formula	case	method	result
HfSSe	two-dimensional (2D) nanosheet	PBEsol	mean distance to the nearest neighbour 2.568 Å; height between the outermost atoms 3.011 Å; lattice constant a 3.647 Å; mean distance from the Hf site to its 6 nearest neighbours 2.591 Å
SnPtTe4	sheet	PBEsol	mean distance to the nearest neighbour 2.719 Å; height between the outermost atoms 3.296 Å; lattice constant a 3.989 Å; lattice constant b 6.956 Å; mean distance from the Te site to its 3 nearest neighbours 2.798 Å